Calculated properties

At the r²SCAN level, titanium niobium carbide (Ti3Nb2C) (space group I4/mmm) shows a formation energy of -0.28 eV atom⁻¹.
At the PBE level, the K-Na-Bi compound K2NaBi (space group P6_3/mmc) shows a formation energy of -0.41 eV atom⁻¹.